DFT results

Cl-covered Si(001)-2×1, reaction SiH3(g) + Cl* → SiH3Cl(g) (abstraction by a radical) at a surface Si atom, 2.36 nm² cell by transition-state theory on r²SCAN+rVV10 (remark: this method missed its lab check on barriers; a barrierless path may exist) -> log10 of the rate in s⁻¹ per unoccupied site for gas-phase reactant at 1 Torr crossing the barrier at 400 °C 3.2, log10 of the rate in s⁻¹ per unoccupied site for gas-phase reactant at 1 Torr crossing the barrier at 600 °C 3.4, log10 of the rate in s⁻¹ per unoccupied site for gas-phase reactant at 1 Torr crossing the barrier at 800 °C 3.5, log10 of the rate in s⁻¹ per unoccupied site for gas-phase reactant at 1 Torr crossing the barrier at 1000 °C 3.7
α-cristobalite SiO$_{2}$(101) with a single-silanol density of 4.9 × 10^14 cm⁻², etch step (*O)3Si(OH) + HCl(g) → (*O)2SiCl(OH) + *OH (HCl breaking the Si-O back bond), periodic surface cell, 1.63 nm² in area by transition-state theory on ωB97M-V//r²SCAN+rVV10 with a CCSD(T) cluster correction (remark: r2SCAN+rVV10 missed its lab check on barriers) -> base-10 logarithm of the forward rate per unoccupied site in s⁻¹, from the gas at 1 Torr, 25 °C -18.7, base-10 logarithm of the forward rate per unoccupied site in s⁻¹, from the gas at 1 Torr, 250 °C -9.9, base-10 logarithm of the forward rate per unoccupied site in s⁻¹, from the gas at 1 Torr, 600 °C -5.2, log10 of the surface reaction rate constant in s⁻¹ at 25 °C, from the adsorbed state -13.1, log10 of the surface reaction rate constant in s⁻¹ at 250 °C, from the adsorbed state -2.4, log10 of the surface reaction rate constant in s⁻¹ at 600 °C, from the adsorbed state 3.3